First-principles data

r²SCAN+rVV10 run on film of cubic ScSb(100) on orthorhombic Pd2B(110), lattice match 2 finished: work of separation per unit area = 1.76 J m⁻², smallest cross-interface atomic separation = 2.64 Å, contact potential difference V_CPD = -0.0868 eV
r²SCAN+rVV10 run on film of tetragonal ZrAl3(001) on tetragonal CoPt(001) finished: work of separation per unit area = 4.45 J m⁻², smallest cross-interface atomic separation = 2.41 Å, contact potential difference V_CPD = -0.944 eV
r²SCAN+rVV10 run on film of cubic BaNbO3(110) on monoclinic BiScO3(010) (remark: this method failed a lab check: work of separation) finished: work of separation per unit area = 2.37 J m⁻²
r²SCAN+rVV10 with HSE06 band edges run on tetragonal SnO2(100) covered by hexagonal Mo2GaC(0001) (remark: this method failed a lab check: a barrier's change between two metals on one substrate) finished: n-type barrier height = -0.309 eV, p-type barrier height = 3.16 eV
r²SCAN+rVV10 run on film of tetragonal TaTe4(100) on hexagonal HfB2(11-20) finished: work of separation per unit area = 1.42 J m⁻², smallest cross-interface atomic separation = 2.22 Å, contact potential difference V_CPD = 0.373 eV
r²SCAN+rVV10 run on film of hexagonal InN(10-10) on rock-salt KH(100), lattice match 2 finished: work of separation per unit area = 1.08 J m⁻², smallest cross-interface atomic separation = 1.84 Å, interfacial dipole = 3.37 eV
r²SCAN+rVV10 run on PbI2/InSe bilayer finished: binding energy E_b = 9.50 meV/Å², interlayer spacing = 3.63 Å, interfacial dipole = -0.0603 eV
r²SCAN+rVV10 with HSE06 band edges run on hexagonal SrIn2P2(0001) covered by bcc Nb(111) (remark: this method failed a lab check: a barrier's change between two metals on one substrate) finished: n-type barrier height = 0.576 eV, p-type barrier height = 0.427 eV
r²SCAN+rVV10 with HSE06 band edges run on cubic Ge(110) covered by orthorhombic ScGe2(010) (remark: this method failed a lab check: a barrier's change between two metals on one substrate) finished: n-type barrier height = 0.640 eV, p-type barrier height = 0.0305 eV
r²SCAN+rVV10 run on film of cubic BaMoO3(100) on cubic VN(100), lattice match 2 finished: work of separation per unit area = 1.78 J m⁻², smallest cross-interface atomic separation = 1.99 Å, contact potential difference V_CPD = -0.403 eV
r²SCAN+rVV10 with HSE06 band edges run on rhombohedral RbLaO2(0001)/hexagonal BaAgSb(10-12) finished: barrier height for holes going from RbLaO2 to BaAgSb = -0.622 eV, barrier height for electrons going from BaAgSb to RbLaO2 = 3.77 eV
r²SCAN run on Ir3Cd on an amorphous HfO2 substrate (remark: a learned potential made the glass) finished: electrode work function (WF) after interface cleavage = 4.17 eV, unrelaxed W_sep = 1.39 J m⁻²
r²SCAN with HSE06 band edges run on Y3Si5/GaSb(001) interface (remark: this method failed a lab check: a barrier's change between two contacts on one III–V crystal; this method failed a lab check: a barrier's change between two nitrides or other such compounds on Si or Ge) finished: n-type barrier height = 0.280 eV, p-type barrier height = 0.257 eV
r²SCAN+rVV10 run on bilayer LuCl(OH)2 (remark: this method failed a lab check: normal stiffness) finished: out-of-plane interlayer stiffness = 166 GPa/nm
r²SCAN+rVV10 with HSE06 band edges run on rhombohedral RbLaO2(10-14)/cubic GaP(110) finished: barrier height for holes going from RbLaO2 to GaP = -0.690 eV, barrier height for electrons going from GaP to RbLaO2 = 1.84 eV
r²SCAN+rVV10 run on P21/c As2S3(010) on P63/mmc GaSe(0001) finished: work of separation per unit area = 0.221 J m⁻², smallest cross-interface atomic separation = 3.36 Å, interfacial dipole = 0.0774 eV